formula	space group	theory	relative permittivity εr (electronic contribution, averaged over directions)	zero-frequency electronic refractive index (directional average)
TiSn3O8	Immm	DFT-r2SCAN	4.664	2.159
Ba2CdO3	C2/c	r2SCAN+D3(BJ)	4.150	2.037